{"formula": "H2(ads) → 2 H(ads) on Ru(10-15)", "xc": "harmonic transition-state theory on rev-vdW-DF2", "remark": "this method missed its lab check on barriers; it probably has a faster way to split", "log10 of the rate constant of the forward reaction in s⁻¹ at 200 °C": 12.3, "log10 of the rate constant of the forward reaction in s⁻¹ at 300 °C": 12.5, "log10 of the rate constant of the forward reaction in s⁻¹ at 400 °C": 12.6, "log10 of the reverse rate coefficient in s⁻¹ per surface site at 300 °C, for unit coverages of the reacting species": 7.1, "log10 of the reaction probability per gas-surface collision at 300 °C": 0.0}